Computed values

## gas-phase reaction P(NMe2)3 + HF → PF(NMe2)2 + HNMe2
transition-state theory on CCSD(T)//PBE0-D3(BJ) results
remark: not checked against measurements; the barrier from the reactants' complex may be much higher
log10(k_obs/s⁻¹) under pseudo-first-order conditions, 100 Pa co-reactant, 200 °C: -5.6
log10(k_obs/s⁻¹) under pseudo-first-order conditions, 100 Pa co-reactant, 300 °C: -4.2
log10(k_obs/s⁻¹) under pseudo-first-order conditions, 100 Pa co-reactant, 400 °C: -3.2

## Ir(CO)₂⁻ + Cl dissociation channel of electron attachment to an isolated IrCl(CO)₂ molecule
CCSD(T)//ωB97X-D3(BJ) results
remark: not checked against measurements
thermochemical onset at 0 K: 1.78 eV

## the gas-phase dissociative ionization e⁻ + Ru(CO)3(PH3) → Ru(CO)3⁺ + PH3 + 2 e⁻
PBE0-D3(BJ)//ωB97X-D3(BJ) results
remark: not checked against measurements
thermochemical onset at 0 K: 9.09 eV

## elementary step H₂O* + Cl* → HCl* + OH* on Co(0001)
RPBE//rev-vdW-DF2 results
activation barrier with respect to the separately adsorbed reactants: 1.19 eV

## ZnO (zinc oxide), vacancy–aluminum complex (V_Zn–Al_Zn), charge +1, spin 1, about Cs symmetry, nucleus: Zn with 4 O at 1.94 to 2.00 Å, 2.0 Å from the atom with the most spin, mean of 2 alike, the lower in isotropic coupling's size of 2 such
HSE06 hybrid DFT results
⁶⁷Zn quadrupolar coupling constant C_Q: 16.8 MHz
quadrupolar asymmetry parameter η_Q: 0.32
atomic spin population (Voronoi partitioning): 0.005 electrons
s-orbital spin population in the atom's PAW sphere: -0.005 electrons
p-orbital spin population in the atom's PAW sphere: -0.006 electrons
d-orbital spin population in the atom's PAW sphere: 0.016 electrons

## gaseous HCO, name: formyl radical
ωB97X-D3(BJ) results
C Hirshfeld charge: 0.08 e
O Hirshfeld charge: -0.16 e
H Hirshfeld charge: 0.08 e
Hirshfeld spin population on the C atom: 0.57
Hirshfeld spin population on the O atom: 0.29
Hirshfeld spin population on the H atom: 0.14

## indium and niobium co-doped o-Hf₀.₅Zr₀.₅O₂ (Pbcn), dopant contents 12.5% In and 12.5% Nb of cation sites, stress-free, one quasi-random Hf12Zr12In4Nb4O64 cell
HSE06 on r2SCAN+rVV10 geometries results
remark: not checked against measurements
highest occupied level relative to that of the polar Pca2_1 phase, aligned at the anions: -0.30 eV
CBM relative to the polar Pca21 phase's CBM, anion-aligned: 0.15 eV

## cubic GaP (gallium phosphide) [F4̄3m, #216], As_P at the (110) APB, after sliding sideways from the ideal structure, charge 0
PBEsol on rescaled r2SCAN geometries (VASP) results
remark: not checked against measurements; the reference site may not be converged
ΔE_seg (site adjacent to the fault plane, nearest position, negative = segregation favored): 0.026 eV
minimum segregation energy among sites near the fault, negative if attractive: -0.008 eV

## pristine W(110), reaction [CH3O3S]* + HfCl4 → Cl* + [CH3O3S]HfCl3* at a full inhibitor layer of methanesulfonic acid (bound by MeSO3H → CH3SO3* + ½ H2; 6.1 per nm²), less one molecule per cell,, 1.48 nm² cell, gas at 10 Pa
transition-state theory on r2SCAN+rVV10 results
remark: not checked against measurements; an unconfirmed saddle; with estimated vibrations
log10 of the prefactor of the reaction from the adsorbed state in s⁻¹ at 250 °C: 13.1
base-10 logarithm of the unimolecular rate constant from the adsorbed state in s⁻¹ at 250 °C: 6.4

## SiOCH, modeled as methylated amorphous SiO₂ with 2.8 Si-CH₃ and 1.4 OH per nm², reaction C4H12NSi* + NH3 → C4H14N2Si + H* at a full inhibitor layer of bis(dimethylamino)dimethylsilane (bound by SiMe2(NMe2)2 + H* → SiC4H12N* + C2H7N; 0.7 per nm²), 1.45 nm² cell
r2SCAN+rVV10 results
remark: one patch of a glass that a learned potential made; the slab may have a lower form
q_B(reacting O, TS) from Bader charge analysis: -1.60 e
q_B(reacting Si, TS) from Bader charge analysis: 3.06 e
q_B(reacting N, TS) from Bader charge analysis: -1.33 e
q_B(reacting H, TS) from Bader charge analysis: 0.50 e

## β-Ga2O3 [C2/m], Cr on Ga's site, on the Ga site with 6 O neighbours at a mean 2.00 Å, net spin 2 μB at charge +1 and 3 μB at charge 0
DD-r2SCAN results
remark: such values missed their lab check
energy released on relaxing charge state +1 from the equilibrium geometry of charge state 0 to its own: 0.97 eV
Huang–Rhys factor S for relaxation in charge state +1 from the geometry of charge state 0: 16
effective vibrational quantum ħΩ at charge +1 along the generalized coordinate Q between charge states +1 and 0: 53 meV
energy released on relaxing charge state 0 from the equilibrium geometry of charge state +1 to its own: 1.07 eV
Huang–Rhys factor S for relaxation in charge state 0 from the geometry of charge state +1: 18
effective vibrational quantum ħΩ at charge 0 along the generalized coordinate Q between charge states +1 and 0: 53 meV

## a free-standing (101) film of 3 cation layers cut from tetragonal (P42/nmc) ZrO2, indexed on a 3.6 × 3.6 × 5.2 Å cell, with 4 H2O taken up on each face per 45 Å² cell
HSE06 on r2SCAN+rVV10 geometries results
remark: not checked against measurements
total energy referenced to the bulk monoclinic (P21/c) crystal and isolated H₂O molecules at T = 0 K: 5.7 meV per cation
energy of the uncleaved crystal above the bulk monoclinic phase (space group P21/c): 95.3 meV per cation

## Pbca ZrO₂ doped with 3.12% Ge on the cation sublattice plus 1.56% uncompensated vacancies on the O sublattice, stress-free, one quasi-random Zr31GeO63 cell
r2SCAN meta-GGA results
remark: not checked against measurements
energy relative to the polar orthorhombic Pca2_1 phase: -3.2 meV per formula unit

## cubic indium oxide, silicon incorporated on the indium sublattice, S6-symmetric In site, charge +1, no free-carrier scattering, 1e20 defects/cm³
HSE06 (partly with r2SCAN force constants) + T-matrix and Boltzmann transport results
remark: the same calculation in r2SCAN missed its lab check on dopants that give free carriers; the defect's scattering is probably a little low
LTC at 300 K with the defect modelled solely by changes in interatomic force constants: 12.1 W/(m·K)

## Ag at the fcc Cu Σ7 (321)[1̄11] symmetric tilt GB, most stable site, one solute atom per 0.96 nm²
r2SCAN meta-GGA results
nearest Cu neighbor distance of the Ag solute: 2.57 angstrom
atoms-in-molecules (AIM) charge of the Ag solute atom: -0.07 e
Voronoi volume of the Ag solute: 14.2 Å³

## stepped (0001) surface of 4H-SiC (bilayer step height), all other surface sites capped by H, reaction F* + H* → HF(g) (recombinative desorption) at an atom of a step's edge and a top atom bonded to it (C-F and Si-H), 2.62 nm² cell
transition-state theory on r2SCAN+rVV10 results
remark: this method missed its lab check on barriers
decadic logarithm of the kinetic constant for passing over the barrier, k in s⁻¹, at 1100 °C: 2.4
decadic logarithm of the kinetic constant for passing over the barrier, k in s⁻¹, at 1350 °C: 4.2
decadic logarithm of the kinetic constant for passing over the barrier, k in s⁻¹, at 1600 °C: 5.6

## amorphous multicomponent oxide with In, Ga and Zn cations in a mole ratio of 4:1:1, O atom (bonded to 3 In; 2.31 Å from the defect) at an O vacancy holding one H (charge +1; as H on metal; the missing O was bonded to 4 In; nearest metals In at 2.0 Å, In at 2.1 Å, In at 2.2 Å, In at 2.8 Å and In at 3.7 Å)
r2SCAN meta-GGA results
remark: not checked against measurements; a learned potential made the glass; without the cell's charged background, about 0.2 eV higher per unit of positive charge; with the core hole its sign may differ
initial-state O 1s core-level shift (CLS) from the mean O binding energy in the defect-free film: 0.15 eV
O 1s binding energy shift in the initial-state approximation, relative to the same atom without the defect: 0.36 eV

## gaseous CF2=CFCH=CH2, name: 1,1,2-trifluoro-1,3-butadiene
r2SCAN-D4//ωB97X-D3(BJ) results
AIE: 8.53 eV

## Ca/Si co-substituted wurtzite GaN with cation-site fractions of 16.7% Ca and 16.7% Si, (0001) film at -2% biaxial strain, one quasi-random Ga32Ca8Si8N48 cell
DFT-LDA results
remark: not checked against measurements; functionals disagree widely
electromechanical coupling coefficient k_t²: 0.8 %

## rocksalt-structured AlN with substitutional Gd at a cation fraction of 4.17%, stress-free, one quasi-random Al46Gd2N48 cell
r2SCAN meta-GGA results
remark: not checked against measurements
cell length a: 4.098 angstrom

## amorphous In-Ga-Zn oxide (In:Ga:Zn = 3:1:2), In atom (bonded to 5 O; 3.87 Å from the defect) at an O vacancy (charge 0; the missing O was bonded to 3 In; nearest metals In at 1.8 Å, In at 1.8 Å, In at 2.1 Å, Ga at 3.6 Å and Zn at 3.7 Å)
r2SCAN meta-GGA results
remark: such values missed their lab check, which had only other elements; a learned potential made the glass
¹¹⁵In quadrupolar coupling constant C_Q: 242 MHz
η_Q: 0.83

## amorphous Al₂O₃ surface with an OH density of 7.2 nm⁻², reaction [C6H6N]* + WF6 → F* + [C6H6N]WF5 at a full inhibitor layer of aniline (bound by aniline + OH* → C6H6N* + H2O; 4.5 per nm²), less one molecule per cell,, 1.11 nm² cell
r2SCAN+rVV10 results
remark: not checked against measurements; one patch of a glass that a learned potential made; the slab has a lower form
overall reaction energy, separated reactants to separated products: -0.11 eV

## the reaction Ru(CH3C(CH)C(CH2)CH3)* → Ru* + CH3C(CH)C(CH2)CH3* on Ru(10-15)
rev-vdW-DF2 results
remark: this method puts whole depositions too far uphill
reaction energy relative to isolated adsorbed species, without coadsorbate interactions: 0.10 eV

## cubic BN (boron nitride) [F4̄3m, #216], vacancy–carbon complex (V_N–C_N), in its lowest form at each charge
DD-r2SCAN results
remark: not checked against measurements
ε(2+/+) − E_v: 1.54 eV
pressure coefficient of the (+2/+1) transition level relative to the valence band maximum: -15 meV/GPa
d[E_C − ε(+2/+1)]/dP: 19 meV/GPa

## one platinum atom on an unsupported 1T-SnS₂ monolayer with two sulfur vacancies, one on each side, at the closest possible distance, where it lands
r2SCAN+rVV10 results
remark: this method missed its lab check
atom-to-midplane distance of the sheet: 0.63 angstrom

## h-BN-like Al₀.₇₅Sc₀.₂₅N with 4.17% Y substitution on the cation sublattice, layers constrained to be planar, stress-free, one quasi-random Al34Sc12Y2N48 cell
r2SCAN+rVV10 results
remark: not checked against measurements
total energy difference with respect to the wurtzite phase: 129.9 meV per formula unit

## monoclinic (P21/c) Hf0.5Zr0.5O2 with Sr on 3.12% of the cation sites and compensating vacancies on 1.56% of the O sites, clamped to the polar phase's (001) plane at +1% biaxial strain, in its own lowest orientation, one quasi-random Zr16Hf15SrO63 cell
r2SCAN meta-GGA results
remark: not checked against measurements
smallest pseudocubic lattice constant: 5.108 angstrom
intermediate pseudocubic lattice parameter: 5.271 angstrom
max(a_pc, b_pc, c_pc): 5.331 angstrom

## silylation channel of the gas-phase AlH(CH₃)₂ + Si₂H₆ reaction leading to AlH(SiH₃)(CH₃) + SiH₃CH₃
ωB97M-V//ωB97X-D3(BJ) results
Eckart tunneling coefficient of the highest-lying transition state at 100 °C: 1.1
Eckart tunneling coefficient of the highest-lying transition state at 200 °C: 1.1
Eckart tunneling coefficient of the highest-lying transition state at 300 °C: 1
Eckart tunneling coefficient of the highest-lying transition state at 400 °C: 1

## RuAl(110) (clean surface), C atom (in C2H5Zn; bonded to 2 H, C and Zn) of reacted ZnEt2 (split into C2H5Zn (on Ru) and C2H5 (on Ru)), coverage 1.00 per nm²
r2SCAN+rVV10 results
remark: other products may be lower
C-H bond distance: 1.09 angstrom
length of the C–C bond: 1.53 angstrom
C-Zn bond distance: 1.96 angstrom
perpendicular height above the outermost heavy atom of the adsorbate-free substrate: 3.9 angstrom

## Al monovacancy diffusion within the plane of the Σ3(112)[11̄0] STGB in IrAl (CsCl prototype)
RPBE results
remark: not checked against measurements
energy barrier to migration along [11̄0]: 1.84 eV
energy barrier to migration along [111̄]: 2.40 eV
lowest-direction migration energy relative to bulk: -0.38 eV
migration barrier in the easiest direction minus the bulk's, plus the segregation energy: -0.01 eV

## a-Ga-Zn-O (cation ratio Ga:Zn = 1:5), Zn atom (neighbours O at 1.90, 1.98 and 2.00 Å; nearest metal Ga at 2.68 Å; 1.94 Å from the defect) at an O vacancy (charge +1; the missing O was bonded to 1 Ga and 3 Zn; nearest metals Ga at 1.5 Å, Zn at 1.9 Å, Zn at 2.2 Å, Zn at 2.3 Å and Zn at 3.4 Å)
LAK on r2SCAN geometries results
remark: a learned potential made the glass; this form is never the stable one in HSE06
s-orbital spin population in the atom's PAW sphere: 0.033 electrons
p-orbital spin population in the atom's PAW sphere: 0.052 electrons
d-projected spin population within the atomic PAW sphere: 0.013 electrons

## gas-phase protolysis Ru(EtCp)(dmpd) + CH3OH → Ru(CH3O)(EtCp) + Hdmpd, Hdmpd: 2,4-dimethyl-1,3-pentadiene, dmpd: 2,4-dimethylpentadienyl
PW6B95-D3(BJ)//ωB97X-D3(BJ) results
remark: the same calculation in ωB97M-V missed its lab check on transition metals' reaction enthalpies
enthalpy of reaction at 298 K: 166.4 kJ mol⁻¹